Calculated properties

We ran scalar-relativistic r2SCAN on a neutral Co atom interacting with a neutral Rh atom in vacuum (lowest electronic state found, relative to the separated-atom limit) (remark: not checked against measurements; r2SCAN's free Co atom has a configuration that isn't the lowest in CCSD(T)) and found that its E_int at R = 0.9 Å is 182.3 eV, its E_int at R = 1 Å is 109.2 eV, its E_int at R = 1.1 Å is 65.48 eV, its E_int at R = 1.2 Å is 38.85 eV, its E_int at R = 1.3 Å is 22.46 eV and its E_int at R = 1.4 Å is 12.39 eV.
We ran scalar-relativistic ωB97M-V on an isolated pair of neutral Se atoms (lowest electronic state found, relative to the separate atoms) (remark: not checked against measurements) and found that its E_int at R = 2 Å is -3.001 eV.
We ran scalar-relativistic MP2 on a neutral Li atom interacting with a neutral K atom in vacuum (lowest electronic state found, relative to the separated-atom limit) (remark: not checked against measurements) and found that its E_int at R = 2 Å is 1.195 eV, its E_int at R = 2.2 Å is 0.614 eV, its E_int at R = 2.4 Å is 0.179 eV, its E_int at R = 2.6 Å is -0.136 eV and its E_int at R = 2.8 Å is -0.345 eV.
We ran scalar-relativistic Hartree-Fock on a neutral Tc atom interacting with a neutral Cs atom in vacuum (lowest electronic state found, relative to the separated-atom limit) (remark: not checked against measurements) and found that its E_int at R = 0.35 Å is 8882.0 eV, its E_int at R = 0.4 Å is 6134.2 eV, its E_int at R = 0.45 Å is 4432.8 eV, its E_int at R = 0.5 Å is 3299.5 eV, its E_int at R = 0.6 Å is 1891.8 eV and its E_int at R = 0.7 Å is 1100.5 eV.
We ran scalar-relativistic CCSD(T) on a neutral Kr atom interacting with a neutral Cs atom in vacuum (lowest electronic state found, relative to the separated-atom limit) (remark: not checked against measurements) and found that its E_int at R = 2.6 Å is 1.893 eV, its E_int at R = 2.8 Å is 0.997 eV, its E_int at R = 3 Å is 0.521 eV, its E_int at R = 3.25 Å is 0.232 eV, its E_int at R = 3.5 Å is 0.108 eV and its E_int at R = 3.75 Å is 0.053 eV.
We ran scalar-relativistic Hartree-Fock on an isolated pair of neutral Li and Re atoms (lowest electronic state found, relative to the separate atoms) (remark: not checked against measurements; lacks spin-orbit coupling, which matters here) and found that its E_int at R = 2.2 Å is 1.154 eV.
We ran scalar-relativistic LDA on a neutral Be atom interacting with a neutral O atom in vacuum (lowest electronic state found, relative to the separated-atom limit) (remark: not checked against measurements) and found that its E_int at R = 0.05 Å is 6743.7 eV, its E_int at R = 0.07 Å is 4334.7 eV, its E_int at R = 0.1 Å is 2624.1 eV, its E_int at R = 0.125 Å is 1867.5 eV, its E_int at R = 0.15 Å is 1383.2 eV and its E_int at R = 0.2 Å is 814.8 eV.
When a neutral Ne atom interacting with a neutral Na atom in vacuum (lowest electronic state found, relative to the separated-atom limit) is calculated with scalar-relativistic CCSD(T) (remark: not checked against measurements), the E_int at R = 2.4 Å is 0.164 eV, the E_int at R = 2.6 Å is 0.117 eV and the E_int at R = 2.8 Å is 0.085 eV.
When a neutral Co atom interacting with a neutral Xe atom in vacuum (lowest electronic state found, relative to the separated-atom limit) is calculated with scalar-relativistic LDA (remark: not checked against measurements), the E_int at R = 0.7 Å is 674.6 eV, the E_int at R = 0.8 Å is 413.1 eV, the E_int at R = 0.9 Å is 252.3 eV, the E_int at R = 1 Å is 154.0 eV, the E_int at R = 1.1 Å is 96.10 eV and the E_int at R = 1.2 Å is 61.85 eV.
We ran scalar-relativistic ωB97M-V on a neutral Cl atom interacting with a neutral Y atom in vacuum (lowest electronic state found, relative to the separated-atom limit) (remark: not checked against measurements) and found that its E_int at R = 0.2 Å is 11983.5 eV, its E_int at R = 0.25 Å is 7331.9 eV, its E_int at R = 0.3 Å is 4795.5 eV, its E_int at R = 0.35 Å is 3328.0 eV, its E_int at R = 0.4 Å is 2401.0 eV and its E_int at R = 0.45 Å is 1719.1 eV.
We ran scalar-relativistic CCSD(T) on a neutral F atom interacting with a neutral Cl atom in vacuum (lowest electronic state found, relative to the separated-atom limit) (remark: not checked against measurements) and found that its E_int at R = 0.35 Å is 1006.2 eV, its E_int at R = 0.4 Å is 728.8 eV, its E_int at R = 0.45 Å is 547.9 eV, its E_int at R = 0.5 Å is 422.2 eV, its E_int at R = 0.6 Å is 243.6 eV and its E_int at R = 0.7 Å is 134.2 eV.
We ran scalar-relativistic MP2 on a neutral Cl atom interacting with a neutral Xe atom in vacuum (lowest electronic state found, relative to the separated-atom limit) (remark: not checked against measurements) and found that its E_int at R = 0.9 Å is 256.2 eV, its E_int at R = 1 Å is 176.6 eV, its E_int at R = 1.1 Å is 122.9 eV, its E_int at R = 1.2 Å is 84.69 eV, its E_int at R = 1.3 Å is 57.68 eV and its E_int at R = 1.4 Å is 39.27 eV.
When a neutral O atom interacting with a neutral I atom in vacuum (lowest electronic state found, relative to the separated-atom limit) is calculated with scalar-relativistic MP2 (remark: not checked against measurements), the E_int at R = 0.5 Å is 857.2 eV, the E_int at R = 0.6 Å is 485.5 eV, the E_int at R = 0.7 Å is 292.6 eV, the E_int at R = 0.8 Å is 184.1 eV, the E_int at R = 0.9 Å is 116.5 eV and the E_int at R = 1 Å is 70.52 eV.
We ran scalar-relativistic LDA on a neutral Ga atom interacting with a neutral Pb atom in vacuum (lowest electronic state found, relative to the separated-atom limit) (remark: not checked against measurements) and found that its E_int at R = 0.35 Å is 8792.8 eV, its E_int at R = 0.4 Å is 6056.0 eV, its E_int at R = 0.45 Å is 4284.5 eV, its E_int at R = 0.5 Å is 3063.2 eV, its E_int at R = 0.6 Å is 1616.3 eV and its E_int at R = 0.7 Å is 916.0 eV.
We ran scalar-relativistic PBE0 on a neutral B atom interacting with a neutral Kr atom in vacuum (lowest electronic state found, relative to the separated-atom limit) (remark: not checked against measurements) and found that its E_int at R = 0.4 Å is 787.4 eV, its E_int at R = 0.45 Å is 571.8 eV, its E_int at R = 0.5 Å is 424.6 eV, its E_int at R = 0.6 Å is 250.5 eV, its E_int at R = 0.7 Å is 158.9 eV and its E_int at R = 0.8 Å is 104.4 eV.
When a neutral O atom interacting with a neutral Hf atom in vacuum (lowest electronic state found, relative to the separated-atom limit) is calculated with scalar-relativistic r2SCAN (remark: not checked against measurements), the E_int at R = 0.2 Å is 9077.0 eV, the E_int at R = 0.25 Å is 5535.7 eV, the E_int at R = 0.3 Å is 3591.7 eV, the E_int at R = 0.35 Å is 2399.1 eV, the E_int at R = 0.4 Å is 1646.6 eV and the E_int at R = 0.45 Å is 1163.5 eV.
When a neutral O atom interacting with a neutral Cu atom in vacuum (lowest electronic state found, relative to the separated-atom limit) is calculated with scalar-relativistic Hartree-Fock (remark: not checked against measurements), the E_int at R = 1.5 Å is 0.699 eV.
When a neutral Mo atom interacting with a neutral Cd atom in vacuum (lowest electronic state found, relative to the separated-atom limit) is calculated with scalar-relativistic r2SCAN (remark: not checked against measurements), the E_int at R = 1.4 Å is 43.88 eV, the E_int at R = 1.5 Å is 30.25 eV, the E_int at R = 1.6 Å is 20.73 eV, the E_int at R = 1.8 Å is 9.851 eV, the E_int at R = 2 Å is 4.337 eV and the E_int at R = 2.2 Å is 1.665 eV.
We ran scalar-relativistic ωB97M-V on a neutral Li atom interacting with a neutral Na atom in vacuum (lowest electronic state found, relative to the separated-atom limit) (remark: not checked against measurements) and found that its E_int at R = 0.25 Å is 533.6 eV, its E_int at R = 0.3 Å is 368.0 eV, its E_int at R = 0.35 Å is 269.9 eV, its E_int at R = 0.4 Å is 208.1 eV, its E_int at R = 0.45 Å is 164.3 eV and its E_int at R = 0.5 Å is 129.3 eV.
When a neutral Te atom interacting with a neutral Tl atom in vacuum (lowest electronic state found, relative to the separated-atom limit) is calculated with scalar-relativistic r2SCAN (remark: not checked against measurements), the E_int at R = 0.4 Å is 9007.3 eV, the E_int at R = 0.45 Å is 6320.6 eV, the E_int at R = 0.5 Å is 4594.5 eV, the E_int at R = 0.6 Å is 2589.4 eV, the E_int at R = 0.7 Å is 1506.3 eV and the E_int at R = 0.8 Å is 912.4 eV.
When an isolated pair of neutral Rh and Ag atoms (lowest electronic state found, relative to the separate atoms) is calculated with scalar-relativistic LDA (remark: not checked against measurements), the E_int at R = 0.8 Å is 568.0 eV, the E_int at R = 0.9 Å is 340.3 eV, the E_int at R = 1 Å is 212.0 eV, the E_int at R = 1.1 Å is 135.5 eV, the E_int at R = 1.2 Å is 86.73 eV and the E_int at R = 1.3 Å is 54.96 eV.
We ran scalar-relativistic r2SCAN on a neutral Co atom interacting with a neutral Br atom in vacuum (lowest electronic state found, relative to the separated-atom limit) (remark: not checked against measurements) and found that its E_int at R = 0.6 Å is 844.1 eV, its E_int at R = 0.7 Å is 490.9 eV and its E_int at R = 0.8 Å is 289.3 eV.
When an isolated pair of neutral Ti and Xe atoms (lowest electronic state found, relative to the separate atoms) is calculated with scalar-relativistic PBE0 (remark: not checked against measurements), the E_int at R = 0.6 Å is 1085.2 eV, the E_int at R = 0.7 Å is 644.2 eV, the E_int at R = 0.8 Å is 411.3 eV, the E_int at R = 0.9 Å is 275.1 eV, the E_int at R = 1 Å is 186.9 eV and the E_int at R = 1.1 Å is 126.2 eV.
When a neutral V atom interacting with a neutral Tl atom in vacuum (lowest electronic state found, relative to the separated-atom limit) is calculated with scalar-relativistic Hartree-Fock (remark: not checked against measurements), the E_int at R = 0.3 Å is 10370.0 eV, the E_int at R = 0.35 Å is 6926.1 eV, the E_int at R = 0.4 Å is 4732.4 eV, the E_int at R = 0.45 Å is 3340.6 eV, the E_int at R = 0.5 Å is 2429.8 eV and the E_int at R = 0.6 Å is 1349.8 eV.